Calculated properties

Formula  System  Theory  Remark  Result
H-Si(111) surface with each top Si atom singly terminated  etch step (*Si)3SiH + NF2(g) → (*Si)3Si• + NHF2(g) (NF2• taking H), computational cell spanning 1.15 nm² in the surface plane  r²SCAN+rVV10  not checked against measurements  pre-reaction adsorption energy (negative = favorable) -0.11 eV; energy of reaction for infinitely separated reactants and products 0.26 eV; reaction energy ΔE$_r$ (free reactants to adsorbed products, desorption excluded) 0.01 eV; desorption energy E$_{des}$ of the volatile product 0.24 eV
α-cristobalite SiO$_2$(101) surface with 4.9 single silanol groups/nm²  reaction O-Zr(C5H5)(NMe2)2* + H2O2 → O-Zr(C5H5)(NMe2)(OOH)* + HNMe2 (co-reactant's ligand exchange; following O-H* + ZrCp(NMe2)3 → O-Zr(C5H5)(NMe2)2* + HNMe2; the grafted Zr is bonded to one O of the surface), calculated in a cell of 1.63 square nanometers  RPBE//r²SCAN+rVV10  not checked against measurements  adsorption energy prior to reaction (negative values indicate binding) 0.55 eV; energy of reaction ΔE$_r$ (reactants and products both separated) -0.97 eV; energy of reaction ΔE$_r$ at the most favourable site studied (reactants and products both separated) -1.13 eV; energy of reaction with all products still adsorbed, relative to the isolated reactants -0.49 eV; desorption energy of the gaseous byproduct -0.48 eV
bare Si0.5Ge0.5(100), with buckled dimers (p(2×2))  etch step CHF3(g) → CHF2 (on 1 Ge) + F (on 1 Si) (CHF3 breaking its C-F bond), 1.22 nm² cell  HSE06-D3(BJ)//r²SCAN+rVV10  not checked against measurements; one random arrangement of the alloy  pre-reaction adsorption energy (negative = favorable) -0.22 eV; product energy minus the sum of the isolated reactant energies -2.02 eV
hydroxylated In$_2$O$_3$ (bixbyite) (111), 3.4 bridging OH/nm^2  reaction O-In(NMe2)2* + H2O → O-In(NMe2)(OH)* + HNMe2 (co-reactant's ligand exchange; following O-H* + In(NMe2)3 → O-In(NMe2)2* + HNMe2; the grafted In is bonded to two O of the surface), cell cross-section 1.78 nm² parallel to the surface  r²SCAN+rVV10  not checked against measurements  adsorption energy prior to reaction, negative for binding -1.33 eV; E$_{rxn}$ (separated products vs. separated reactants) -0.10 eV; energy of reaction from isolated reactants to isolated products, at the best site identified -0.16 eV; E(adsorbed products) − E(separated reactants), before desorption -0.97 eV; desorption energy E$_{des}$ (gaseous product) 0.88 eV
clean β-Mo$_2$N(001) surface  etch step CF4(g) → CF3 (on 3 Mo) + F (on 1 Mo) (CF4 breaking its C-F bond), simulation cell with a 1.44 nm² cross-section parallel to the surface  r²SCAN+rVV10  not checked against measurements; r2SCAN+rVV10's magnetism here may be an artefact; the surface is metastable, as it has a lower form  pre-reaction adsorption energy, negative for a bound state -0.29 eV; reaction energy with the separated reactants as the zero of energy -2.70 eV
H-terminated Ge(001)-(2×1) except at the reaction site  reaction GeH3CH3(g) → GeH2CH3* + H* (dissociative adsorption) at the two atoms of one dimer (bare Ge and bare Ge), cell cross-section 2.56 nm² parallel to the surface  RPBE//r²SCAN+rVV10  not checked against measurements  adsorption energy prior to reaction, negative for binding 0.16 eV; reaction energy with the separated reactants as the zero of energy, to the product -1.06 eV
F-terminated 4H-SiC(000$\bar{1}$), one F per top C atom  etch step F(g) → F (on its neighbour Si), with the surface's C-Si parted (the first reaction of F• near the C-Si back bond of (*Si)3CF), simulation cell with a 0.98 nm² cross-section parallel to the surface  r²SCAN+rVV10  not checked against measurements; on the hexagonally stacked one of this polytype's two terraces  pre-reaction adsorption energy, negative for a bound state -0.11 eV; reaction energy with the separated reactants as the zero of energy -2.35 eV
hydroxylated α-Al$_2$O$_3$(0001), with 15.3 bridging OH per nm²  reaction O-H* + TiI4 → O-TiI3* + HI (first ligand exchange), calculated in a cell of 1.37 square nanometers  RPBE//r²SCAN+rVV10  not checked against measurements  adsorption energy prior to reaction (negative values indicate binding) 0.51 eV; energy of reaction ΔE$_r$ (reactants and products both separated) 0.47 eV; energy of reaction ΔE$_r$ at the most favourable site studied (reactants and products both separated) -0.05 eV; energy of reaction with all products still adsorbed, relative to the isolated reactants 0.45 eV; desorption energy of the gaseous byproduct 0.02 eV
amorphous AlF3  ligand transfer F* + Sn(acac)2 → acac* + SnF(acac), which hands acac to a top Al atom (originally bonded to 5 F), 1.39 nm² cell  HSE06-D3(BJ)//r²SCAN+rVV10  not checked against measurements; one site of one small amorphous model  pre-reaction adsorption energy, negative for a bound state -2.33 eV; reaction energy at infinite separation of both reactants and products -0.71 eV; energy of the adsorbed products relative to the separated reactants, before desorption -1.44 eV; desorption energy of the product molecule 0.73 eV
fluorinated anatase TiO$_2$(001) (F_term = 4.7 nm⁻²)  etch step *TiF + HF(g) → *TiF-F + H (on 1 O) (HF splitting its H-F bond), simulation cell with a 1.28 nm² cross-section parallel to the surface  rev-vdW-DF2//r²SCAN+rVV10  not checked against measurements  pre-reaction adsorption energy, negative for a bound state -0.46 eV; reaction energy with the separated reactants as the zero of energy -0.82 eV
hydroxylated hexagonal La$_2$O$_3$(0001) at a coverage of 10.0 OH per nm²  reaction O-AlMe2* + H2O → O-AlMe(OH)* + CH4 (co-reactant's ligand exchange; following O-H* + AlMe3 → O-AlMe2* + CH4; the grafted Al is bonded to one O and one OH of the surface), cell cross-section 1.20 nm² parallel to the surface  r²SCAN+rVV10  not checked against measurements  adsorption energy prior to reaction, negative for binding -1.06 eV; E$_{rxn}$ (separated products vs. separated reactants) -1.73 eV; energy of reaction from isolated reactants to isolated products, at the best site identified -1.98 eV; E(adsorbed products) − E(separated reactants), before desorption -1.90 eV; desorption energy E$_{des}$ (gaseous product) 0.17 eV
bare InAs(110) slab  etch step HF(g) → F (on 1 In) + H (on 1 As) (HF splitting its H-F bond, starting over In and As), computational cell spanning 1.57 nm² in the surface plane  r²SCAN+rVV10  not checked against measurements  pre-reaction adsorption energy (negative = favorable) -0.58 eV; product energy minus the sum of the isolated reactant energies -0.42 eV; energy of the same dissociation relative to the separated reactants, product in its lowest-energy structure found even if bonded otherwise than in the equation -0.61 eV